DFT results

We ran HSE on Ag2ZnSiSeS3 [Cm] and found that its computed E_g is 2.05 eV.
When GaAl2P3 [Cc] is calculated with an optimally tuned hybrid with spin-orbit coupling, the computed E_g is 2.49 eV.
We ran r²SCAN on NaBa3O [P6_3/mmc] and found that its computed E_g is 0.00 eV.
When Ba2Ge2Te5 [Pna2_1] is calculated with HSE, the computed E_g is 1.35 eV.
When Nb3W5 [Im-3m] is calculated with r²SCAN, the computed E_g is 0.00 eV.
When Tl2MgSnSe4 [I-42m] (start: r²SCAN) is calculated with GW (G0W0 from r2SCAN), the computed E_g is 1.57 eV.
We ran HSE on InSiSe3 [R-3] and found that its computed E_g is 1.74 eV.
When Y2Ti3O9 [Pna2_1] (treated as non-magnetic) is calculated with r²SCAN, the computed E_g is 2.78 eV.
When CaPb7 [P4/mmm] is calculated with r²SCAN, the computed E_g is 0.00 eV.
We ran HSE on LiAcS2 [P2_1/c] and found that its computed E_g is 3.07 eV.
When ZrAs4O12 [Pbcn] is calculated with r²SCAN, the computed E_g is 3.88 eV.
When Cu2GeTeS2 [Cmc21] is calculated with HSE, the computed E_g is 1.06 eV.
When SbI3Cl8 [P-1] is calculated with r2SCAN+rVV10, the computed E_g is 1.38 eV.
When La4Ti5Te3O24 [P1] is calculated with HSE, the computed E_g is 3.26 eV.
We ran HSE on In5SnSb3Te [C222_1] and found that its computed E_g is 0.32 eV.
We ran evGW0 on chalcopyrite MgGeP2 and found that its computed E_g is 2.39 eV. When MgGeP2 (sphalerite, F-43m) is measured, the band gap is 2.0 eV.